DFT results

[r²SCAN+rVV10] a-HfO2 (6.7 OH/nm²), MoO2Cl2 adsorbed on a full inhibitor layer of bis(dimethylamino)dimethylsilane (bound by SiMe2(NMe2)2 + H* → SiC4H12N* + C2H7N; 1.7 per nm²), less one molecule per cell,, 1.19 nm² supercell (remark: one patch of a glass that a learned potential made): d_min(Mo_molecule–O_surface) = 2.06 Å, d_min(O_molecule–Hf_surface) = 2.21 Å, z(Mo, precursor) − z(top heavy atom, undisturbed layer) = -3.0 Å, net Bader charge of the adsorbed molecule = -0.25 e